First-principles data

Crystal & Case & Theory & Remark & Electron energy at the peak of the ionization cross section [eV] \\
\hline
gaseous Li(OH) & name: hydroxolithium & binary-encounter-Bethe (BEB) theory on G0W0 levels//ωB97X-D3(BJ) & not checked against measurements & 73 \\
gaseous SnOF2 & name: difluorooxotin & binary-encounter-Bethe (BEB) theory on G0W0 levels//ωB97X-D3(BJ) & not checked against measurements & 96 \\
gaseous TeF6 & name: tellurium hexafluoride & binary-encounter-Bethe (BEB) theory on G0W0 levels//ωB97X-D3(BJ) & not checked against measurements & 118 \\
gaseous GeMe(NH2)3 & name: triamino(methyl)germane & binary-encounter-Bethe (BEB) theory on G0W0 levels//ωB97X-D3(BJ) & not checked against measurements & 73 \\
gaseous CH2tBu & name: neopentyl radical & binary-encounter-Bethe (BEB) theory on G0W0 levels//ωB97X-D3(BJ) & not checked against measurements & 72 \\
gaseous SiMe2(OH)2 & name: dihydroxydimethylsilane & binary-encounter-Bethe (BEB) theory on G0W0 levels//ωB97X-D3(BJ) & not checked against measurements & 79 \\
gaseous SiEt3Cl & name: chlorotriethylsilane & binary-encounter-Bethe (BEB) theory on G0W0 levels//ωB97X-D3(BJ) & not checked against measurements & 70 \\
gaseous B(SiH3)3 & name: tris(silyl)borane & binary-encounter-Bethe (BEB) theory on G0W0 levels//ωB97X-D3(BJ) & not checked against measurements & 58 \\